DFT results

Cl3Cr2F2I3Tl4 [C2] | DFT (r2SCAN) | mean distance from Cl to its nearest neighbour: 2.412 Å | mean distance from I to its nearest neighbour: 3.054 Å
CaCl3Cs2I [Immm] | hybrid DFT (HSE06) | mean distance from Cl to its nearest neighbour: 2.732 Å
Tl4Cr2F2I5Cl [C2/m] | DFT (r2SCAN) | mean distance from Cl to its nearest neighbour: 2.792 Å | mean distance from I to its nearest neighbour: 2.917 Å
BrCl3MoO [P1] | r2SCAN+rVV10 | mean distance from Cl to its nearest neighbour: 2.297 Å